CoPtGeSi (P4mm)
functional: PET-OMat-S (machine-learned potential)
elastic stiffness c44: 78.54 GPa
maximum phonon frequency at Γ (simulation cell): 294.9 cm-1
Poisson's ratio νH in the Hill approximation: 0.349

Rh2Fe2N (No. 123)
functional: SevenNet-0 (machine-learned potential)
elastic stiffness c44: 25.07 GPa
maximum phonon frequency at Γ (simulation cell): 375.1 cm-1
Poisson's ratio νH in the Hill approximation: 0.398
polycrystalline P-wave velocity: 5.956 km s⁻¹
polycrystalline shear wave velocity: 2.456 km s⁻¹
elastic Debye temperature θD: 361.7 K

Ca2SrBaN2Cl2 (No. 160), 1:1 superlattice
functional: PET-MAD-S 1.6+D3(BJ) (machine-learned potential)
elastic stiffness c44: 36.75 GPa
Poisson's ratio νH in the Hill approximation: 0.228
polycrystalline P-wave velocity: 5.162 km s⁻¹
polycrystalline shear wave velocity: 3.063 km s⁻¹
elastic Debye temperature θD: 362.6 K

Y3SiGeF (No. 115), 2:2 superlattice
functional: PET-MAD-S 1.6 (machine-learned potential)
elastic stiffness c44: 13.77 GPa

Al2PAs (No. 160)
functional: MACE-MPA-0 (machine-learned potential)
elastic stiffness c44: 34.74 GPa
Poisson's ratio νH in the Hill approximation: 0.312
theoretical Vickers hardness (Hv, empirical model): 5.891 GPa
polycrystalline P-wave velocity: 6.874 km s⁻¹
polycrystalline shear wave velocity: 3.591 km s⁻¹
elastic Debye temperature θD: 427.3 K

PtNi2Cu (P3m1)
functional: PET-OMat-S (machine-learned potential)
elastic stiffness c44: 49.72 GPa
maximum phonon frequency at Γ (simulation cell): 269.5 cm-1
Poisson's ratio νH in the Hill approximation: 0.333
polycrystalline P-wave velocity: 4.824 km s⁻¹
polycrystalline shear wave velocity: 2.414 km s⁻¹
elastic Debye temperature θD: 346.8 K

Zn4SSe2Te (I-42m)
functional: MACE-MPA-0 (machine-learned potential)
elastic stiffness c44: 37.23 GPa

Al2AsPS4Se4 (No. 81), 2:2 superlattice
functional: PET-MAD-S 1.6+D3(BJ) (machine-learned potential)
elastic stiffness c44: 9.84 GPa

MoNbCSi (No. 156)
functional: PET-OMat-S (machine-learned potential)
elastic stiffness c44: 150.6 GPa
maximum phonon frequency at Γ (simulation cell): 577.3 cm-1
Poisson's ratio νH in the Hill approximation: 0.309
polycrystalline P-wave velocity: 6.938 km s⁻¹
polycrystalline shear wave velocity: 3.644 km s⁻¹
elastic Debye temperature θD: 512.6 K

NbTiZrN3 (No. 156)
functional: PET-OMAD-S (machine-learned potential)
elastic stiffness c44: 186.8 GPa
Poisson's ratio νH in the Hill approximation: 0.288
polycrystalline P-wave velocity: 7.804 km s⁻¹
polycrystalline shear wave velocity: 4.262 km s⁻¹
elastic Debye temperature θD: 645.8 K

ZrHfS2Se2 (No. 156), 1:1 superlattice
functional: PBE+D3(BJ)
elastic stiffness c44: 13.19 GPa

TiMoSi2 (P-6m2)
functional: PET-OMAD-S (machine-learned potential)
elastic stiffness c44: 159.1 GPa
maximum phonon frequency at Γ (simulation cell): 435.2 cm-1
Poisson's ratio νH in the Hill approximation: 0.316
polycrystalline P-wave velocity: 6.582 km s⁻¹
polycrystalline shear wave velocity: 3.416 km s⁻¹
elastic Debye temperature θD: 465.7 K

Ni2Cu2AlIn (P3m1), 1 + 1 superlattice
functional: PET-OMat-S (machine-learned potential)
elastic stiffness c44: 51.49 GPa

MoCrN2 (No. 164)
functional: MACE-MPA-0 (machine-learned potential)
elastic stiffness c44: 196.8 GPa
Poisson's ratio νH in the Hill approximation: 0.298
polycrystalline P-wave velocity: 9.188 km s⁻¹
polycrystalline shear wave velocity: 4.927 km s⁻¹
elastic Debye temperature θD: 780.0 K

SnHfLaKO6 (No. 123), 2:2 superlattice
functional: MACE-MPA-0+D3(BJ) (machine-learned potential)
elastic stiffness c44: 75.25 GPa
Poisson's ratio νH in the Hill approximation: 0.272
polycrystalline P-wave velocity: 6.390 km s⁻¹
polycrystalline shear wave velocity: 3.576 km s⁻¹
elastic Debye temperature θD: 495.5 K

Al2Mn2SiGe (No. 129), 2:2 superlattice
functional: SevenNet-0 (machine-learned potential)
elastic stiffness c44: 8.47 GPa
Poisson's ratio νH in the Hill approximation: 0.413